1. α-cristobalite SiO2(101) surface with 4.9 single silanol groups per nm², gain peak (mostly the O-H stretch of hydrogen-bonded OH bonded to Si) in the infrared difference spectrum (after less before, reacting groups only, field normal to the surface, 20 cm-1 line width) of the step O-HfBr3* + NH3 → O-HfBr2(NH2)* + HBr (earlier: HfBr4 binds at O-H and loses Br as HBr), lateral cell size 1.6 nm²: r²SCAN+rVV10 (remark: such values missed their lab check in r2SCAN+rVV10; the product may have lower forms) harmonic frequency 3120 cm^-1